{"formula": "AlN (aluminum nitride)", "case": "Sb dopant on a N site (SbN), charge -1, spin 1/2, about Cs symmetry, nucleus: Sb with 4 Al at 2.36 to 2.41 Å, part of the defect, 2.41 Å from the atom with the most spin", "xc": "HSE", "remark": "the isotropic part lacks core polarization", "principal ¹²¹Sb hyperfine value (smallest in size) [MHz]": -13.9, "principal ¹²¹Sb hyperfine value (middle in size) [MHz]": -15.1, "principal ¹²¹Sb hyperfine value (largest in size) [MHz]": -16.0}